Calculated properties

With r2SCAN, we obtain for InIr$_{2}$O$_{6}$ (space group No. 11) a nearest neighbours (Ir–O) of 1.95 Å and a nearest neighbours (In–O) of 2.15 Å. Calculations on Hf$_{4}$MnBi$_{2}$ (space group No. 140) with r2SCAN yield a mean Bader charge (Hf) of 1.06 e, a mean Bader charge (Mn) of -1.71 e and a mean Bader charge (Bi) of -1.27 e.